DFT results

According to r²SCAN+rVV10, the etch step CH2F2(g) → CH2F (on 1 O) + F (on 2 Ga), with the surface's O-Ga formed (CH2F2 breaking its C-F bond) on clean β-Ga₂O₃(010) surface (1.37 nm² surface cell) (remark: the surface is metastable, as it has a lower form; charges from the smooth valence density) has an AIM atomic charge of the reacting Ga at the TS geometry of 1.91 e, an AIM atomic charge of the reacting O at the TS geometry of -1.19 e, an AIM atomic charge of the reacting C at the TS geometry of 0.81 e and an AIM atomic charge of the reacting F at the TS geometry of -0.67 e.